DFT results

Q: What does r2SCAN+rVV10 give for (benzene)(1,3-cyclohexadiene)ruthenium adsorbed on bare Ru(0001) (coverage 0.99 per nm², intact) (remark: this method missed its lab check; partly dissociated, with a bond stretched by over 18%; at best metastable, as a reacted form is lower in r2SCAN+rVV10)?
A: The adsorbate binding energy E_b (more negative = stronger binding) is -2.61 eV.

Task: estimate the ωB97M-V//r2SCAN+rVV10 result for O adsorption on bare α-Al2O3(1-102) (coverage of 0.82 nm⁻²) (remark: not checked against measurements).
Answer: adsorbate binding energy E_b (more negative = stronger binding) -1.69 eV and binding energy relative to ½ O2 (negative = more stable than ½ O2) 0.98 eV

Q: What does vdW-DF2 give for Mo(CO)6 adsorbed on bare CoSi2(111), ending in a Si-Co-Si trilayer (coverage 0.91 per nm², intact) (remark: not checked against measurements; at best metastable, as a reacted form is lower in r2SCAN+rVV10)?
A: The adsorbate binding energy E_b (more negative = stronger binding) is 0.72 eV.

Task: estimate the RPBE//rev-vdW-DF2 result for surface-bound SiI3N(CH3)2 on silicon-terminated tetragonal WSi2(112) (remark: the same calculation in rev-vdW-DF2 missed its lab check).
Answer: adsorption energy ΔE_ads (exothermic negative) 0.44 eV and formation energy, gas references CH4, NH3, SiH4, HI and H2 0.66 eV

Q: What does r2SCAN+rVV10 give for 2,2,6,6-tetramethyl-3,5-heptanedione (enol) adsorbed on Mo(110), with half a layer of O in threefold hollows (2×1) (coverage 0.55 per nm², intact) (remark: not checked against measurements; at best metastable, as a reacted form is lower in r2SCAN+rVV10)?
A: The adsorbate binding energy E_b (more negative = stronger binding) is -1.32 eV.

Task: estimate the rev-vdW-DF2 result for HBr on θ-TaN(0001) with a full NH layer in place of the next N layer (molecular adsorbate, areal density 1.12 nm⁻²) (remark: not checked against measurements; an idealized termination; at best metastable, as a reacted form is lower in r2SCAN+rVV10).
Answer: adsorbate binding energy E_b (more negative = stronger binding) -0.35 eV

Q: What does r2SCAN+rVV10 give for hexafluoroacetylacetone (enol) adsorbed on bare RuAl(110) (molecular adsorbate, areal density 1.00 nm⁻²) (remark: this method missed its lab check)?
A: The adsorbate binding energy E_b (more negative = stronger binding) is -2.52 eV.

Task: estimate the r2SCAN+rVV10//rev-vdW-DF2 result for Cu(P(CH3)3)(acac) adsorbed on Al-terminated θ-CuAl2(001) (acac: acetylacetonate) (remark: the same calculation in rev-vdW-DF2 missed its lab check; a bond is so stretched that an adsorbate may be little more than its pieces).
Answer: adsorption energy ΔE_ads (exothermic negative) -3.98 eV and E_form (ref. Cu(s), CH4(g), H2O(g), PH3(g), H2(g)) 3.92 eV

Q: What does ωB97M-V//r2SCAN+rVV10 give for ZnMe2 adsorbed on Si(100)-(2×1), with one OH and one H on each dimer, and every OH on the same side of the row (coverage 0.85 per nm², intact) (remark: not checked against measurements)?
A: The adsorbate binding energy E_b (more negative = stronger binding) is -0.53 eV.

Q: What does rev-vdW-DF2//r2SCAN+rVV10 give for hexafluoroacetylacetone (enol) adsorbed on bare bixbyite Y2O3(111) (molecular adsorbate, areal density 0.52 nm⁻²) (remark: not checked against measurements; at best metastable, as a reacted form is lower in r2SCAN+rVV10)?
A: The adsorbate binding energy E_b (more negative = stronger binding) is -2.72 eV.

Q: What does HSE06-D3//r2SCAN+rVV10 give for Zr(NMe2)4 adsorbed on bare Si0.5Ge0.5(100), with buckled dimers (p(2×2)) (molecular adsorbate, areal density 0.82 nm⁻²) (remark: the same calculation in r2SCAN+rVV10 missed its lab check; one random arrangement of the alloy)?
A: The adsorbate binding energy E_b (more negative = stronger binding) is -4.31 eV.

Q: What does RPA+rSE@PBEsol//r2SCAN+rVV10 give for TiCl4 adsorbate on a bare m-HfO2(-111) slab (molecular adsorbate, areal density 0.76 nm⁻²) (remark: not checked against measurements)?
A: The adsorbate binding energy E_b (more negative = stronger binding) is -3.11 eV.